Calculated properties

a free-standing (0001) film of 7 cation layers cut from wurtzite (P63mc) ZnO (2×2 cell, with 2 × (OH⁻ added on the positive face and H⁺ added on the negative face), doped with 2 N for O and 1 O vacancy per 36 Å² cell, dopants in the outermost cation layer at the polarization's positive face) was studied in LDA on r2SCAN+rVV10 geometries (remark: not checked against measurements; sensitive to the arrangement of H), where its change on doping in the vacuum-level step (polarization's positive face minus polarization's negative face) equals 0.50 eV.
a free-standing (101) slab of tetragonal (P42/nmc) HfO2 with 6 cation layers (indexed on a 3.6 × 3.6 × 5.2 Å cell, with 2 H2O taken up on each face, doped with 1 Ti for Hf per 45 Å² cell, dopants in the middle layers) was studied in LDA on r2SCAN+rVV10 geometries (remark: not checked against measurements; sensitive to the arrangement of H; its sign can depend on which middle layer the dopants took), where its change on doping in the vacuum-level step (face with the higher vacuum level before doping minus face with the lower vacuum level before doping) equals -0.32 eV.
a vacuum-separated HfO2 (111) slab containing 6 cation planes and constructed from the non-centrosymmetric orthorhombic structure (space group Pca2_1) (polarization ∥ c, OH⁻ on +P and H⁺ on −P, 1 of each per 45 Å² cell, with 2 Y_Hf and 1 O vacancy, dopants placed mid-slab) was studied in r2SCAN+rVV10 (remark: not checked against measurements; sensitive to the arrangement of H; its sign can depend on which middle layer the dopants took), where its change on doping in the vacuum-level step (polarization's positive face minus polarization's negative face) equals 0.02 eV.
a vacuum-separated Hf0.5Zr0.5O2 (111) slab containing 6 cation planes and constructed from the non-centrosymmetric orthorhombic structure (space group Pca2_1) (polar along c, Hf and Zr alternating plane by plane, 1×2 supercell, 2 OH⁻ added to the positive end and 2 H⁺ added to the negative end of the polarization, 2 Y replacing Hf and 1 missing O per 91 Å² cell, dopants placed in the outermost cation layer at the negative end) was studied in LDA on r2SCAN+rVV10 geometries (remark: not checked against measurements; includes a lasting rearrangement of the host; sensitive to the arrangement of H), where its change on doping in the vacuum-level step (polarization's positive face minus polarization's negative face) equals 0.50 eV.
Within PBEsol on r2SCAN+rVV10 geometries, a free-standing (-111) film of 6 cation layers cut from monoclinic (P21/c) ZrO2 (with 2 H2O taken up on each face, doped with 2 Gd for Zr and 1 O vacancy per 44 Å² cell, dopants in the second cation layer) (remark: not checked against measurements; sensitive to the arrangement of H) is found to have a change on doping in the vacuum-level step (face near the dopants minus far face) of -0.40 eV.
Within LDA on r2SCAN+rVV10 geometries, a vacuum-separated ZrO2 (-111) slab containing 6 cation layers and constructed from the monoclinic structure (space group P21/c) (with 2 H2O taken up on each face, doped with 1 Ge for Zr per 44 Å² cell, dopants in the second cation layer) (remark: not checked against measurements; sensitive to the arrangement of H) is found to have a change on doping in the vacuum-level step (face near the dopants minus far face) of 0.00 eV.
Within LDA on r2SCAN+rVV10 geometries, a vacuum-separated HfO2 (001) slab containing 6 cation planes and constructed from the non-centrosymmetric orthorhombic structure (space group Pca2_1) (polar direction c, 1×2 lateral cell, positive face capped with 2 OH⁻ and negative face with 2 H⁺, 2 Sm atoms on the Hf sublattice and 1 vacant O site per 52 Å² cell, dopants confined to the outermost cation layer of the negative-polarity face) (remark: not checked against measurements; sensitive to the arrangement of H) is found to have a change on doping in the vacuum-level step (polarization's positive face minus polarization's negative face) of -0.78 eV.
Within r2SCAN+rVV10, a free-standing (101) slab of tetragonal (P42/nmc) ZrO2 with 6 cation layers (indexed on a 3.6 × 3.6 × 5.2 Å cell, with 2 H2O taken up on each face, doped with 1 Sr for Zr and 1 O vacancy per 45 Å² cell, dopants in the second cation layer) (remark: not checked against measurements; includes a lasting rearrangement of the host; sensitive to the arrangement of H) is found to have a change on doping in the vacuum-level step (face near the dopants minus far face) of -0.85 eV.